DFT results

Task: estimate the r²SCAN+rVV10 result for 2D TaOF2 (monolayer, NbOI2 prototype) (relaxed from a polar start) (remark: not checked against measurements; it has no polar well; another form is lower than the polar one).
Answer: shortest Ta–O bond length for 6-coordinate Ta 1.91 Å, max d(Ta-O) for CN(Ta) = 6 1.92 Å, shortest Ta–F bond length for 6-coordinate Ta 2.08 Å and max d(Ta-F) for CN(Ta) = 6 2.09 Å